Computed values

Q: What does r²SCAN give for IrSiS (P2$_1$/c)?
A: The atomic volume is 15.9 Å3/atom.

Task: estimate the TM result for TaNb2Cr2Mo (Cmmm) (-1.2% biaxial strain in the (010) plane).
Answer: theoretical band gap 0.00 eV